{"formula": "tetragonal FeCoNi2", "sg": "P4/mmm", "xc": "r2SCAN", "E_form [eV/atom]": -0.10}